Simulation summary

compound	space group	case	functional	work function [eV]	measured
LiTiO2	No. 123	(1 1 0) surface plane, d_slab = 10.5 Å	DFT-PBE	2.34	-
orthorhombic PtSi	-	(1 0 0) surface plane, d_slab = 13.9 Å	DFT (r2SCAN)	5.07	PtSi (Pnma): work function 4.97 eV
NbWSi4	No. 65	(1 0 0) surface plane, d_slab = 6.9 Å	DFT-PBEsol	4.27	-
Al2Cu	-	(100) film, about 9 Å thick, with Co for the outermost Al	DFT-PBE	4.72	-
MnP	No. 62	(1 0 0) surface plane, d_slab = 5.1 Å	RPBE	4.71	-
PdNiSi2	No. 11	(0 0 1) surface plane, d_slab = 5.8 Å	DFT-PBE	4.56	-
CsZr2As2	I4/mmm	(100) surface, 6.8 Å film	DFT-PBEsol	3.40	-
ZrMo2N3	Cmc21	(010) surface, 22.5 Å film	DFT (r2SCAN)	3.91	-